DFT results

Crystal & Space group & Functional & Valence spin splitting [meV] & Valence spin splitting coefficient α [eV Å] & Conduction spin splitting [meV] & Conduction spin splitting coefficient α [eV Å] \\
\hline
CaAuScTe3 & P21/m & r²SCAN + SOC & 0.00 & 0.00 & 0.00 & 0.00 \\
C$_8$H$_{12}$Li$_2$N$_2$O$_{13}$ & P2$_1$/m, no. 11 & r²SCAN + SOC & 0.00 & 0.00 & 0.00 & 0.00 \\